iPrCpH adsorbed on α-cristobalite SiO2(101) with 4.9 single silanols per nm², non-dissociative adsorption, θ = 0.61 nm⁻² by HSE06-D3//r²SCAN+rVV10 (remark: the same calculation in r2SCAN+rVV10 missed its lab check) => adsorbate binding energy Eb (more negative = stronger binding) -0.83 eV